Simulation summary

According to r²SCAN+rVV10, the NbIr(110) [P4/mmm]/GaSb(100) [F-43m] interface has an interface dipole potential of 0.17 eV.
At the r²SCAN+rVV10 level, the CuPN2(100) [I-42d]/GeSe(100) [Pnma] interface shows an interface dipole potential of 0.83 eV.
According to r²SCAN+rVV10, the InF3(01-12) [R-3c]/Mg3Nb6O11(0001) [P-3m1] interface has an interface dipole potential of 0.84 eV.
According to r²SCAN+rVV10, monolayer PtSe2 stacked on monolayer Bi2Te2Se has an interface dipole energy of 0.087 eV.